Calculated properties

r²SCAN gives CuZr2N3 (#193) a calculated Eg (direct) of 0.40 eV.

r²SCAN gives Sc3MgH6 (#166) a mass loss as H2 in the first decomposition step of 0.30 %.

r²SCAN predicts that ordered FeSn0.5Ge0.5 (#191) has a maximum local moment m_max of 2.53 Bohr magnetons, a μ0M of 0.01 T, an absolute value of the spin polarization at EF of 6 % and an energetic preference for ferromagnetism over the lowest-lying alternative ordering of -18 meV per magnetic atom.

HSE predicts that silicon monoselenide (#160) has a calculated Eg (direct) of 0.28 eV and a calculated energy gap including spin-orbit interaction of 0.09 eV.